First-principles data

NaLiOsCl6 in P-31c / r²SCAN / avg. Bader charge (Na): 0.89 e / avg. Bader charge (Li): 0.91 e / avg. Bader charge (Os): 1.55 e / avg. Bader charge (Cl): -0.56 e
Hf4Mn3Ni in P2/m / r²SCAN / avg. Bader charge (Hf): 0.94 e / avg. Bader charge (Mn): -0.78 e / avg. Bader charge (Ni): -1.43 e
tetragonal TiFeCo2Ir2Al2 in P-4m2 / r²SCAN / avg. Bader charge (Ti): 1.52 e / avg. Bader charge (Fe): 0.61 e / avg. Bader charge (Co): -0.46 e / avg. Bader charge (Ir): -2.65 e / avg. Bader charge (Al): 2.04 e
Gd6AmO12 in R-3 / r²SCAN / avg. Bader charge (Gd): 2.15 e / avg. Bader charge (Am): 2.51 e / avg. Bader charge (O): -1.29 e
monoclinic lead metaarsenite in P21/c / r²SCAN / avg. Bader charge (Pb): 1.41 e / avg. Bader charge (As): 1.77 e / avg. Bader charge (O): -1.24 e
orthorhombic AgPtSbS3 in P212121 / r²SCAN / avg. Bader charge (Ag): 0.44 e / avg. Bader charge (Pt): 0.23 e / avg. Bader charge (Sb): 1.22 e / avg. Bader charge (S): -0.63 e
AuIn5Te8 in P-42m / r²SCAN+rVV10 / avg. Bader charge (Au): -0.28 e / avg. Bader charge (In): 0.79 e / avg. Bader charge (Te): -0.46 e
tetragonal ZrTa4Mo5 in P4/mmm / r²SCAN / avg. Bader charge (Zr): 1.05 e / avg. Bader charge (Ta): 0.55 e / avg. Bader charge (Mo): -0.65 e